compound	symmetry	case	functional	remark	result
Cs₂AlGaH₄	Pm	-	DFT (PBEsol)	-	cell volume per atom 22.2 Å^3/atom
Cs₂BeO₂(010) surface	C2/m	film 5.9 angstroms in thickness	SG4	-	calculated smallest direct gap 1.844 eV
Mn₂Zr₂CGe₂(100) surface	I4/mmm	film 3.8 angstroms in thickness	PBEsol+DMFT	-	maximum long-time d-shell magnetic moment in the paramagnetic phase 3.853 μB; largest instantaneous d-shell magnetic moment 3.956 μB
Cd₂HgTe₃(010) surface	Pmn2₁	film 13.8 angstroms in thickness	HSE06 hybrid DFT	-	calculated energy band gap 1.76 eV
CdCo2F6	P-31m	Al substituting for Co, 1 in 6	r2SCAN+rVV10	-	energy of substitution -4.00 eV
LaLuO₃ (lanthanum lutetium oxide)	P6₃/mmc	-	DFT (PBEsol)	without LO-TO splitting	highest Γ-point phonon frequency 585 cm^-1
TiSi₂ (titanium disilicide)	P3₂12	Re-for-Ti substitution (Re_{Ti}), 1-in-9 replacement	r2SCAN meta-GGA	-	N(E) within ~0.4 eV of EF 0.321 states/eV per atom
BaNi2Si	Pmmn	-	MACE-MPA-0 (machine-learned potential)	-	shear modulus (VRH average) 22.00 GPa; isotropic Young's modulus in the Voigt–Reuss–Hill (VRH) scheme 59.25 GPa; Poisson's ratio (Voigt–Reuss–Hill average) 0.347; polycrystalline longitudinal elastic wave velocity vl 4.037 km/s; vt (polycrystal) 1.955 km/s; Debye temperature from elastic wave velocities 239.4 K